When the gas-phase dissociative electron attachment e⁻ + FeCpCl(CO)2 → FeCp(CO)2⁻ + Cl is calculated with ωB97M-V//ωB97X-D3(BJ) (remark: not checked against measurements; far from the other functionals; the double hybrid and the other functionals disagree), the minimum energy thermochemically required for the reaction at 0 K is 2.05 eV.
We ran B2GP-PLYP-D3(BJ)//ωB97X-D3(BJ) on the dissociative attachment process e + SbOF$_3$ → O + SbF$_3$⁻ in the gas phase (remark: not checked against measurements) and found that its minimum energy thermochemically required for the reaction at 0 K is 0.91 eV.
We ran ωB97M-V//ωB97X-D3(BJ) on the gas-phase dissociative electron attachment e⁻ + Ta(NtBu)(NH2) → Ta(NtBu) + NH2⁻ (remark: not checked against measurements) and found that its minimum energy thermochemically required for the reaction at 0 K is 3.40 eV.
We ran CCSD(T)//ωB97X-D3(BJ) on the gas-phase dissociative electron attachment e⁻ + Li(MeCp) → Li⁻ + MeCp (remark: not checked against measurements) and found that its minimum energy thermochemically required for the reaction at 0 K is 2.94 eV.
When the gas-phase dissociative electron attachment e⁻ + SiMe3(NMe2) → SiMe2(NMe2) + CH3⁻ is calculated with ωB97M-V//ωB97X-D3(BJ) (remark: not checked against measurements), the minimum energy thermochemically required for the reaction at 0 K is 3.89 eV.
When the gas-phase ion-pair formation e⁻ + Mg(iPr)Cl → Mg(iPr)⁺ + Cl⁻ + e⁻ is calculated with r2SCAN-D4//ωB97X-D3(BJ) (remark: not checked against measurements), the minimum energy thermochemically required for the reaction at 0 K is 7.58 eV.
We ran CCSD(T)//ωB97X-D3(BJ) on the gas-phase dissociative ionization e⁻ + (SiH2O)3 → H5O3Si3 (SMILES O1[SiH]O[SiH2]O[SiH2]1) + H⁺ + 2 e⁻ (parent molecule: cyclotrisiloxane) (remark: not checked against measurements) and found that its minimum energy thermochemically required for the reaction at 0 K is 17.65 eV.
When the gas-phase dissociative ionization e⁻ + RuCpMe(CO) → RuCpMe⁺ + CO + 2 e⁻ is calculated with PBE0-D3(BJ)//ωB97X-D3(BJ) (remark: not checked against measurements), the minimum energy thermochemically required for the reaction at 0 K is 8.90 eV.
We ran r2SCAN-D4//ωB97X-D3(BJ) on the gas-phase ion-pair formation e⁻ + InMeF2 → InF2⁻ + CH3⁺ + e⁻ (remark: not checked against measurements) and found that its minimum energy thermochemically required for the reaction at 0 K is 9.56 eV.
We ran B2GP-PLYP-D3(BJ)//ωB97X-D3(BJ) on the gas-phase dissociative electron attachment e⁻ + HCOOMe → O2CH + CH3⁻ (parent molecule: methyl formate) (remark: not checked against measurements) and found that its minimum energy thermochemically required for the reaction at 0 K is 3.93 eV.
When the gas-phase dissociative electron attachment e⁻ + SiMe(OH)2 → SiMe(OH) + OH⁻ is calculated with r2SCAN-D4//ωB97X-D3(BJ) (remark: not checked against measurements), the minimum energy thermochemically required for the reaction at 0 K is 2.49 eV.
When the PbF$_3$ + F⁻ channel of DEA to gaseous PbF$_4$ is calculated with B2GP-PLYP-D3(BJ)//ωB97X-D3(BJ) (remark: not checked against measurements), the minimum energy thermochemically required for the reaction at 0 K is -0.39 eV.